Calculated properties

[r²SCAN] amorphous InGaZnO4 cooled from the melt at 3 K/ps, O atom (bonded to 1 In, 1 Ga and 2 Zn; 3.09 Å from the defect) at an O vacancy holding two H (charge 0; as two H on metals; the missing O was bonded to 1 In, 1 Ga and 2 Zn; nearest metals Ga at 1.9 Å, Zn at 2.2 Å, In at 2.4 Å, Zn at 2.5 Å and Ga at 3.5 Å) (remark: not checked against measurements; a learned potential made the glass; with the core hole its sign may differ): initial-state O 1s binding-energy shift (relative to its element's mean in the defect-free film) = 0.00 eV, initial-state O 1s binding-energy shift (relative to the same atom without the defect) = 0.03 eV
[r²SCAN] amorphous In-Ga-Zn oxide (In:Ga:Zn = 1:1:4), O atom (bonded to 1 In, 1 Ga and 2 Zn; 3.23 Å from the defect) at an O vacancy holding two H (charge +2; as one H on metal and a hydroxyl; the missing O was bonded to 1 Ga and 2 Zn; nearest metals Ga at 1.8 Å, Zn at 1.9 Å, Zn at 2.9 Å, Ga at 3.3 Å and Zn at 3.4 Å) (remark: not checked against measurements; a learned potential made the glass; without the cell's charged background, about 0.2 eV higher per unit of positive charge; with the core hole its sign may differ): initial-state O 1s binding-energy shift (relative to its element's mean in the defect-free film) = -0.20 eV, initial-state O 1s binding-energy shift (relative to the same atom without the defect) = 0.13 eV